DFT results

β-boron trioxide [Cmc2_1, no. 36], O-site Br (3-fold site), 1 in 18 by r2SCAN+D3(BJ)-ATM => computed max. energy gap near E_F 4.382 eV, computed HOMO-LUMO gap 1.823 eV [experiment: undoped B2O3 (amorphous): optical gap 7.2 eV (UV absorption edge)]